Computed values

| crystal | space group | system | functional | result |
|---|---|---|---|---|
| cubic MgRh₂In (110) surface | Fm3̄m | - | r2SCAN | surface energy per unit area 1.68 J/m² |
| chalcopyrite AIS | I4̄2d | neutral sulfur vacancy, in the sulfur-rich limit | HSE06+D3 | defect formation energy 2.19 eV |